{"compound": "rhombohedral RbLuS2(10-14) on top of tetragonal BaTiO3(210)", "method": "r2SCAN+rVV10 with HSE06 band edges", "valence band discontinuity ΔE_v (positive if higher in RbLuS2) [eV]": 1.09, "conduction band discontinuity ΔE_c (positive if higher in RbLuS2) [eV]": 1.04}
{"compound": "cubic CaTe(100) on a cubic Sc2O3(100) substrate", "method": "r2SCAN+rVV10", "work of separation per unit area [J m-2]": 1.24, "d_min (film–substrate) [angstrom]": 2.19, "interface dipole potential [eV]": 2.03}
{"compound": "Rh(001)/SnO2-terminated BaSnO3(001) (cubic perovskite type) interface", "method": "r2SCAN+rVV10", "separation between the metal and substrate slabs [angstrom]": 2.07}
{"compound": "cubic Li2S(110) on top of hexagonal K3P(10-10)", "method": "r2SCAN+rVV10 with HSE06 band edges", "valence band discontinuity ΔE_v (positive if higher in Li2S) [eV]": -3.21, "conduction band discontinuity ΔE_c (positive if higher in Li2S) [eV]": 0.246}